Q: What does PBEsol on r2SCAN geometries give for amorphous Hf$_{41}$Si$_{11}$N$_{48}$ with one Hf atom replaced by Ru (mean over sites) (remark: not checked against measurements; a learned potential made the glass; some hops don't start from their lowest state; the electronic state varies in some hops; sites were chosen for an easy hop of the host's atom)?
A: The difference in vacancy-mediated diffusion activation energy from Hf self-diffusion, taken as barrier difference less vacancy binding energy is -0.47 eV.